Simulation summary

Q: What does transition-state theory on RPBE with PBEsol's prefactor give for a single Ru adatom at a B step (with a triangular microfacet), with W in every third site of its edge, of Ru(0001) (remark: the same calculation in r2SCAN+rVV10 missed its lab check on barriers; the added element's arrangement is assumed; the prefactor is assumed, and may be tenfold off)?
A: The step-edge exchange rate per path for adatom descent at 25 °C is 0.0081 s⁻¹, the step-edge exchange rate per path for adatom descent at 100 °C is 7.2 s⁻¹, the step-edge exchange rate per path for adatom descent at 250 °C is 16000 s⁻¹ and the step-edge exchange rate per path for adatom descent at 400 °C is 1.2e+06 s⁻¹.

Q: What does transition-state theory on r2SCAN+rVV10 with RPBE's prefactor give for a single Ru atom adsorbed at an A-type, square-microfaceted step of Ni(111) (remark: this method missed its lab check on barriers; the prefactor is assumed, and may be tenfold off)?
A: The step-edge exchange rate per path for adatom descent at 25 °C is 1.9e+09 s⁻¹, the step-edge exchange rate per path for adatom descent at 100 °C is 7.7e+09 s⁻¹, the step-edge exchange rate per path for adatom descent at 250 °C is 3.8e+10 s⁻¹ and the step-edge exchange rate per path for adatom descent at 400 °C is 9.4e+10 s⁻¹.

Task: estimate the transition-state theory on r2SCAN+rVV10 with PBEsol's prefactor result for Rh/Rh(111), single adatom at an A-type step with alternating Rh and Mn edge atoms (remark: this method missed its lab check on barriers; the adatom is metastable, as it's lower once it enters or rearranges the surface; the added element's arrangement is assumed; the prefactor is assumed, and may be tenfold off; only a scale, as the barrier is under 3 kT).
Answer: step-edge exchange rate per path for adatom descent at 100 °C 1.2e+11 s⁻¹, step-edge exchange rate per path for adatom descent at 250 °C 2.7e+11 s⁻¹ and step-edge exchange rate per path for adatom descent at 400 °C 4.2e+11 s⁻¹

Q: What does transition-state theory on r2SCAN+rVV10 give for a single Pt adatom at a close-packed step on the Cu(100) surface (remark: this method missed its lab check on barriers; the prefactor is assumed, and may be tenfold off)?
A: The step-edge exchange rate per path for adatom descent at 25 °C is 400 s⁻¹, the step-edge exchange rate per path for adatom descent at 100 °C is 37000 s⁻¹, the step-edge exchange rate per path for adatom descent at 250 °C is 6.6e+06 s⁻¹ and the step-edge exchange rate per path for adatom descent at 400 °C is 1.2e+08 s⁻¹.

Task: estimate the transition-state theory on RPBE with PBEsol's prefactor result for a single Mo adatom at an Ni-substituted close-packed step of Mo(110), with every second edge atom replaced by Ni (remark: the same calculation in r2SCAN+rVV10 missed its lab check on barriers; the adatom is metastable, as it's lower once it enters or rearranges the surface; the added element's arrangement is assumed; the prefactor is assumed, and may be tenfold off).
Answer: step-edge exchange rate per path for adatom descent at 25 °C 3.8e+08 s⁻¹, step-edge exchange rate per path for adatom descent at 100 °C 2.1e+09 s⁻¹, step-edge exchange rate per path for adatom descent at 250 °C 1.5e+10 s⁻¹ and step-edge exchange rate per path for adatom descent at 400 °C 4.6e+10 s⁻¹

Task: estimate the transition-state theory on RPBE with r2SCAN+rVV10's prefactor result for a single Ru atom adsorbed at an A-type, square-microfaceted step of Ag(111) (remark: the same calculation in r2SCAN+rVV10 missed its lab check on barriers; the adatom is metastable, as it's lower once it enters or rearranges the surface; the prefactor is assumed, and may be tenfold off; only a scale, as the barrier is under 3 kT).
Answer: step-edge exchange rate per path for adatom descent at 25 °C 2.8e+11 s⁻¹, step-edge exchange rate per path for adatom descent at 100 °C 3.6e+11 s⁻¹, step-edge exchange rate per path for adatom descent at 250 °C 4.9e+11 s⁻¹ and step-edge exchange rate per path for adatom descent at 400 °C 5.8e+11 s⁻¹

Task: estimate the transition-state theory on RPBE with r2SCAN+rVV10's prefactor result for Ir/Ir(111), single adatom at an A-type step with alternating Ir and Si edge atoms (remark: the same calculation in r2SCAN+rVV10 missed its lab check on barriers; the added element's arrangement is assumed; the prefactor is assumed, and may be tenfold off).
Answer: step-edge exchange rate per path for adatom descent at 25 °C 8.9e+10 s⁻¹